Computed values

Task: estimate the r2SCAN+D3 result for MgTeO$_{3}$·6H$_{2}$O (R3, #146).
Answer: ΔH$_{f}$ -1.26 eV/atom

Q: What does PBE give for Sc4NiSi5 (Pmmn)?
A: The ΔH$_{f}$ is -0.78 eV/atom.

Q: What does r2SCAN give for ScAuGe (P-62m)?
A: The ΔH$_{f}$ is -0.77 eV/atom.

Q: What does r2SCAN+rVV10 give for Mn$_{2}$Sc$_{7}$S$_{10}$ (C2/m, #12)?
A: The ΔH$_{f}$ is -1.97 eV/atom.

Task: estimate the r2SCAN result for ThNi$_{5}$H$_{6}$ (P3m1, #156).
Answer: ΔH$_{f}$ -0.24 eV/atom

Task: estimate the r2SCAN+rVV10 result for Y$_{2}$Mn$_{3}$Cu (R$\bar{3}$m, #166).
Answer: ΔH$_{f}$ -0.09 eV/atom

Task: estimate the r2SCAN result for CoMnO(PO4) (C2/c).
Answer: ΔH$_{f}$ -2.04 eV/atom

Q: What does r2SCANh give for Cu$_{3}$AsSe$_{3}$ (R$\bar{3}$, #148)?
A: The ΔH$_{f}$ is -0.10 eV/atom.
Experiment gives Cu3AsSe3 (phase not stated) a formation enthalpy of -151.5 kJ/mol (298 K, EMF).

Q: What does optB86b-vdW give for LuSBr (Pmmn, #59)?
A: The ΔH$_{f}$ is -2.01 eV/atom.

Q: What does r2SCAN give for NaLi$_{2}$Be$_{2}$H$_{7}$ (I4/mmm, #139)?
A: The ΔH$_{f}$ is -0.17 eV/atom.

Q: What does PBE give for YIrSi (Pnma)?
A: The ΔH$_{f}$ is -1.06 eV/atom.

Q: What does r2SCAN give for Zr$_{2}$Al$_{2}$C$_{3}$ (R$\bar{3}$m, #166)?
A: The ΔH$_{f}$ is -0.61 eV/atom.

Q: What does PBE give for Mn$_{5}$Co$_{7}$Si$_{4}$ (P$\bar{4}$3m, #215)?
A: The ΔH$_{f}$ is -0.40 eV/atom.

Q: What does r2SCAN give for A-type thulium oxide?
A: The ΔH$_{f}$ is -3.93 eV/atom.
Experiment gives Tm2O3 (C-type (bcc), Ia-3) a formation enthalpy of -1889 kJ/mol, or -3.915 eV/atom (298.15 K).

Q: What does r2SCAN+rVV10 give for ZrTeI (F$\bar{4}$3m, #216)?
A: The ΔH$_{f}$ is -1.07 eV/atom.

Task: estimate the r2SCAN+rVV10 result for Cs$_{3}$Ag$_{3}$C$_{16}$Cl$_{6}$ (Pc, #7) (non-spin-polarized).
Answer: ΔH$_{f}$ -0.60 eV/atom

Q: What does r2SCAN give for U$_{3}$ZrSb$_{5}$ (P6$_{3}$/mcm, #193)?
A: The ΔH$_{f}$ is -0.75 eV/atom.

Q: What does r2SCAN give for FeSb2 (Pnnm)?
A: The ΔH$_{f}$ is 0.07 eV/atom.
In experiments on it, the formation enthalpy is -15.1 kJ/mol (298 K).

Task: estimate the r2SCAN result for Be$_{2}$SiON$_{2}$ (Cmc2$_{1}$, #36).
Answer: ΔH$_{f}$ -1.90 eV/atom

Q: What does r2SCAN give for Na2Cd2Si2O7 (C2)?
A: The ΔH$_{f}$ is -2.25 eV/atom.

Q: What does r2SCAN+rVV10 give for BaZnSn (P6$_{3}$/mmc, #194)?
A: The ΔH$_{f}$ is -0.64 eV/atom.

Task: estimate the r2SCAN+U result for Rb$_{2}$KFeF$_{5}$ (Imm2, #44).
Answer: ΔH$_{f}$ -2.75 eV/atom

Q: What does r2SCAN+rVV10 give for Li$_{3}$Sc$_{3}$Te$_{2}$O$_{12}$ (R3, #146)?
A: The ΔH$_{f}$ is -2.51 eV/atom.

Task: estimate the r2SCAN+rVV10 result for Ac$_{4}$S$_{3}$F$_{2}$ (R$\bar{3}$m, #166).
Answer: ΔH$_{f}$ -2.84 eV/atom

Task: estimate the r2SCAN+rVV10 result for BaOs$_{2}$Ge$_{2}$ (I4/mmm, #139).
Answer: ΔH$_{f}$ -0.20 eV/atom

Q: What does r2SCAN give for CeMg4NiAg4 (P4/m)?
A: The ΔH$_{f}$ is -0.13 eV/atom.

Task: estimate the r2SCAN result for hafnium dodecaboride (HfB$_{12}$) (Fm$\bar{3}$m, #225).
Answer: ΔH$_{f}$ -0.20 eV/atom

Q: What does r2SCAN give for LaLuF$_{6}$ (P2$_{1}$/m, #11) (non-spin-polarized)?
A: The ΔH$_{f}$ is -4.43 eV/atom.

Q: What does r2SCAN give for ZnGaO(PO$_{4}$) (C2/m, #12)?
A: The ΔH$_{f}$ is -2.15 eV/atom.

Q: What does r2SCAN give for Y$_{2}$NiVO$_{6}$ (P2$_{1}$/c, #14)?
A: The ΔH$_{f}$ is -3.02 eV/atom.

Task: estimate the HSEsol result for cesium auride (CsAu) (Cmcm, #63).
Answer: ΔH$_{f}$ -0.21 eV/atom

Q: What does HSEsol give for ordered ZrI$_{1.5}$Br$_{1.5}$ (P$\bar{6}$2m, #189) (non-spin-polarized)?
A: The ΔH$_{f}$ is -1.36 eV/atom.